Task: estimate the DFT-PBEsol result for the Pb<sub>Al</sub> defect (3-fold site) in IrAl<sub>3</sub> (space group P6<sub>3</sub>/mmc, No. 194) (16.7% Pb-doped).
Answer: electronic density of states near the Fermi level (within about 0.4 eV) 0.300 states/eV per atom

Q: What does TASK give for the Al<sub>Pt</sub>[0] defect in YPt<sub>2</sub>Al (space group R-3m, No. 166) (32-atom supercell)?
A: The electronic density of states near the Fermi level (within about 0.4 eV) is 0.413 states/eV per atom.

Q: What does DFT-PBEsol give for the Al<sub>Mo</sub>[0] defect in Ti<sub>4</sub>MoAl<sub>3</sub> (space group P4/mmm, No. 123) (32-atom cell, chemical potentials of the pure elements)?
A: The defect formation energy is 0.12 eV.

Q: What does GAM give for the Si<sub>Ge</sub> defect in IrGe<sub>2</sub> (space group Fm-3m, No. 225) (on 1 of 16 sublattice sites)?
A: The substitutional energy is -0.36 eV.

Q: What does DFT-r2SCAN give for the Au<sub>Ir</sub> defect (next to 4 Ir, 6 Ta and 2 W) in Ta<sub>3</sub>WIr<sub>4</sub> (space group Pmmm, No. 47) (on 1 of 16 sublattice sites)?
A: The substitutional energy is 1.23 eV.

Task: estimate the DFT-HSE06 result for the (11-20) surface of CaMgAu4In2 (space group R-3m) (4.8 Å film) (remark: doubtful).
Answer: electronic density of states near the Fermi level (within about 0.2 eV) 0.278 states/eV per atom

Task: estimate the r2SCAN+rVV10 result for Rh<sub>2</sub>Ni<sub>3</sub> (space group Immm, No. 71).
Answer: formation enthalpy 0.02 eV atom⁻¹

Q: What does DFT-r2SCAN give for the (11-20) NbRuGe surface (space group P-6m2, No. 187) (slab thickness = 8.5 Å)?
A: The electron work function is 4.39 eV.

Task: estimate the DFT-r2SCAN result for the Hf<sub>Nb</sub> defect in Nb<sub>6</sub>RhAu (space group Pm-3, No. 200) (on 1 of 24 sublattice sites).
Answer: electronic density of states near the Fermi level (within about 0.4 eV) 0.927 states/eV per atom

Task: estimate the DFT-HSE06 result for the (11-20) surface of CoRhF6 (space group R-3) (12.4 Å film).
Answer: IP 9.00 eV

Task: estimate the DFT-PBEsol result for In substituting for Zn (14-fold site) in Ir4Zn3Si (space group I4/mmm) (1 in 12).
Answer: electronic density of states near the Fermi level (within about 0.4 eV) 0.277 states/eV per atom

Task: estimate the DFT-r2SCAN result for the Al<sub>Cd</sub> defect (site 1 of 2) in MgCd<sub>2</sub>Zn<sub>2</sub>O<sub>5</sub> (space group Cm, No. 8) (on 1 of 10 sublattice sites).
Answer: calculated widest band gap in the vicinity of the Fermi level 0.930 eV and calculated gap between the highest occupied and lowest unoccupied levels 0.000 eV

Q: What does optB86b-vdW give for the (10-10) hexagonal ZrO surface (space group P-62m, No. 189) (slab thickness = 16.7 Å)?
A: The electronic density of states near the Fermi level (within about 0.2 eV) is 0.380 states/eV per atom.

Q: What does DFT-HSE06 give for the (100) AgSn surface (space group I4/m, No. 87) (slab thickness = 5.3 Å) (remark: doubtful)?
A: The electronic density of states near the Fermi level (within about 0.2 eV) is 0.360 states/eV per atom.

Task: estimate the DFT (LDA) result for Ni substituting for In in InN (space group F-43m) (3.7% Ni) (remark: doubtful: the moment doesn't fit the electron count, so bands are partly filled on this k-mesh).
Answer: total spin magnetic moment of the cell 2.75 μ_B and maximum atom-resolved spin moment 1.531 μ_B

Q: What does mBEEF give for Nb substituting for V in TiV2Co9 (space group P4/mmm) (1 in 8)?
A: The electronic density of states near the Fermi level (within about 0.4 eV) is 0.739 states/eV per atom.